At the r2SCAN level, BaWO3 [Pm-3m] shows a mean atomic volume of 13 A^3/atom.
According to PET-MAD-S 1.6 (machine-learned potential), MgTiNi2Bi2 [R3m] (+1% biaxial strain in the (0001) plane) has a mean atomic volume of 19 A^3/atom.